DFT results

Formula; Symmetry; Method; Conduction-band density of states effective mass [m0]; m*_e along the lightest axis [m0]; Heaviest principal electron mass [m0]; Interband spacing to the next-higher band at the electron band edge [eV]; m*_DOS,h [m0]; m_h* along the lightest direction [m0]
orthorhombic In2 Mg1 S4; Imma; r2SCAN+rVV10; 0.17; 0.15; 0.20; 0.49; 8.98; 1.21
tetragonal Ca1 O5 Zn4; I-4; DFT-r2SCAN; 0.282; 0.287; 0.295; 4.33; 4.879; 2.527
cubic Au1 I6 Rb2 Sc1; Fm-3m; r2SCAN+rVV10; 0.85; 0.41; 0.41; 0.74; 4.72; 0.60
AlTe; P63/mmc; DFT-r2SCAN; 0.75; 0.42; 0.52; 0.54; 0.63; 0.16
cubic B3 Li1 N6 Sr4; Im-3m; r2SCAN+rVV10; 0.39; 0.40; 0.40; 0.93; 1.76; 0.89
GaSeBr; P3m1; r2SCAN+rVV10; 0.20; 0.16; 0.35; 3.52; 3.94; 1.76
tetragonal Bi1 Br1 S1; P4/nmm; r2SCAN+rVV10; 0.73; 0.14; 1.54; 0.40; 1.29; 0.17
CaGe3Te4; R3m; r2SCAN+rVV10; 0.48; 0.15; 0.42; 0.00; 2.84; 0.44